With r²SCAN, we obtain for the (0 0 1) face of Sr₂TmTaO₆ (strontium thulium tantalum oxide) [P2₁/c] (outermost layer 2 O, subsurface TmTa, from the bulk band edges) (remark: 4f levels left out) an electron affinity of 1.59 eV.
Calculations on the (311) surface of Ni2GeO4 [Fd-3m] (ending in half a plane of Ni over 4 O, from the bulk band edges) with HSE yield an electron affinity of 3.42 eV.